When the reaction Zr(NEtMe)4 → Zr(NEtMe)3* + NEtMe* (dissociative adsorption) on bare α-Al2O3(0001) (1.37 nm² cell) is calculated with r²SCAN+rVV10, the Zr-O distance at the transition state (a bond that the reaction forms) is 2.37 Å, the N-Al distance at the transition state (a bond that the reaction forms) is 1.84 Å and the Zr-N distance at the transition state (a bond that the reaction breaks) is 3.04 Å.

When interstitial Pd in rhombohedral BaTiO3 [R3m] is calculated with HSE06 hybrid DFT (remark: a lower state may be missing; less sure for a partly filled d or f shell; the host's gap is unsure; this method missed its lab check), the transition level above valence band (+2/0) is 3.09 eV and the transition level below conduction band (+2/0) is 1.07 eV.

We ran ωB97M-V/SMD//B3LYP-D4 on the intermediate in the aqueous oxidation of the Si-C bond of Si(OSiH3)2(OH)-CH3 (a cluster model of a low-k organosilicate) by H2O2 (3 further explicit waters, etchant at 1 mol/L, multistep oxidation; at this point: adduct) and found that its Si-C Wiberg bond order (bond to the leaving group) is 0.76, its intrinsic atomic orbital charge on the central Si is 1.77 e and its intrinsic atomic orbital charge on the leaving C is -0.91 e.

When a Ga atom (bonded to 4 O; 2.99 Å from the defect) at interstitial H (charge -1; as a hydroxyl; nearest metals Ga at 2.5 Å, Zn at 2.5 Å, Zn at 2.5 Å, Ga at 3.0 Å and Ga at 3.0 Å) in amorphous Ga-Zn oxide (Ga:Zn = 2:1) is calculated with HSE06 on r²SCAN geometries (remark: such values missed their lab check; a learned potential made the glass; metals trap two of the electrons; includes a lasting rearrangement of the glass), the quadrupole coupling C_Q of ⁷¹Ga is -17.1 MHz.

We ran r²SCAN+rVV10 on nonpolar layered hexagonal Al0.67Sc0.33N with its layers held flat and silicon substituting for 4.17% of the cations and carbon for 4.17% of the anions (0 GPa, Al30Sc16Si2C2N46 quasirandom supercell, single configuration) and found that its mean Bader charge of Al is 2.51 e, its mean Bader charge of Sc is 1.87 e, its mean Bader charge of Si is 3.07 e, its mean Bader charge of N is -2.29 e and its mean Bader charge of C is -2.85 e.

When an In atom (bonded to 5 O and 1 H; to 6 O without the defect; 2.07 Å from the defect) at an O vacancy holding one H (charge -1; as H on metal; the missing O was bonded to 4 In; nearest metals In at 2.1 Å, In at 2.2 Å, In at 2.3 Å, In at 2.4 Å and Ga at 2.7 Å) in indium gallium oxide (amorphous, 2 In per 1 Ga) is calculated with r2SCAN meta-GGA (remark: such values missed their lab check, which had only other elements; a learned potential made the glass; it may ionize in a larger cell; metals trap two of the electrons, and in HSE06 such forms are almost never as stable as charge +1; the sign means little, as η is near 1), the quadrupole coupling C_Q of ¹¹⁵In is 255 MHz and the field-gradient asymmetry η is 0.91.

We ran r²SCAN+rVV10//rev-vdW-DF2 on the reaction SiBrI3* → SiI3* + Br* on Si-terminated hexagonal MoSi2(10-11) (remark: not checked against measurements; the surface itself rearranges; an adsorbate has partly split) and found that its reaction energy (each species adsorbed separately) is -1.73 eV.

When the transition state of the gas-phase protolysis Hf(N(CH3)2)3Cp + CH3OH → Hf(N(CH3)2)2(CH3O)Cp + HN(CH3)2 (singlet pathway) is calculated with ωB97X-D3(BJ), the H-N distance (forming bond) is 1.50 Å and the H-N Mayer bond order (forming bond) is 0.23.

When an isolated Co atom on the clean (10-10) surface of wurtzite-phase ZnO is calculated with DFT (PBEsol) (remark: the same calculation in r2SCAN+rVV10 missed its lab check on metal adatoms; functionals disagree on its spin), the adsorption energy from the free atom (negative if bound) is -3.033 eV.

When the dissociation step *RuCl2(CO)3 → *RuCl2(CO)2 + *CO on the (110) facet of RuAl terminated by both Al and Ru is calculated with harmonic transition-state theory on rev-vdW-DF2 (remark: this method missed its lab check on barriers; the barrier may be too low, as DFT didn't follow the whole path; it probably has a faster way to split), the log10 of the forward rate constant in s⁻¹ (200 °C) is 9.9, the log10 of the forward rate constant in s⁻¹ (300 °C) is 10.4, the log10 of the forward rate constant in s⁻¹ (400 °C) is 10.8, the log10 of the backward rate constant in s⁻¹ (300 °C, per site at unit coverages) is 3.4 and the log10 of the reaction probability per collision from the gas (300 °C) is 0.0.

We ran r²SCAN+rVV10 on a surface O atom (bonded to H, and to Si of the adsorbate; accepting an H bond from O; 1.4 Å above the adsorbate-free surface's top heavy atom) beside reacted Si2H6 (split into SiH3 (on Si) and H4OSi (with OH from the slab, with no bond to the surface)) on Si0.5Ge0.5(100), with OH on each dimer's Si and H on its Ge, on alternate sides of the row (coverage 0.82 per nm²) (remark: one random arrangement of the alloy; other products may be lower) and found that its bond length O-H is 0.97 Å, its bond length O-Si (to the adsorbate) is 1.66 Å and its hydrogen-bond length from H to its acceptor (accepted from O) is 1.74 Å.

We ran r2SCAN meta-GGA on Si at the Σ5 symmetric tilt grain boundary with [001] tilt axis and (310) GB plane in bcc Ta (substituted for the most compressed Ta atom, one solute atom per 1.04 nm² of grain boundary) (remark: this method missed its lab check) and found that its segregation energy from a substitutional site in bulk Ta (negative if bound) is -0.69 eV.

We ran r2SCAN meta-GGA on a B–P defect pair (B_Ga–P_N) in gallium(III) nitride (GaN) (charge 0, Cs symmetry, local vibrational mode: the 6th highest of 7, in a phonon gap) and found that its angle of the motion from the c axis (for the defect's B) is 18 degrees.

When cobalt diffusion in the Rh lattice is calculated with RPBE (remark: the same calculation in r2SCAN missed its lab check), the activation energy including any defect formation is 3.21 eV.

We ran HSE06 on r²SCAN geometries on a Ga atom (bonded to 4 O; 2.47 Å from the defect) at an O vacancy with one H 4.0 Å away (charge +1; as H on metal; the missing O was bonded to 3 Ga; the metals nearest to the vacant site are Ga at 1.7 Å, Ga at 2.1 Å, Ga at 2.4 Å, Ga at 3.0 Å and Ga at 3.4 Å) in gallium zinc oxide (amorphous, 5 Ga per 1 Zn) (remark: such values missed their lab check; a learned potential made the glass; includes a lasting rearrangement of the glass; the sign means little, as η is near 1) and found that its quadrupole coupling C_Q of ⁷¹Ga is 16.4 MHz.

We ran ωB97M-V/SMD//B3LYP-D4 on TS4 for the aqueous cleavage of the Ta-O bond in the TaO(OH)2-OTaO(OH)2 cluster model of Ta2O5 by H3PO4 (4 further explicit waters, etchant at 1 mol/L, a path on which the metal first binds the new group; at this point: Ta-O breaks) and found that its Ta-O Wiberg bond order (bond to the leaving group) is 0.05, its intrinsic atomic orbital charge on the central Ta is 1.94 e and its intrinsic atomic orbital charge on the leaving O is -0.81 e.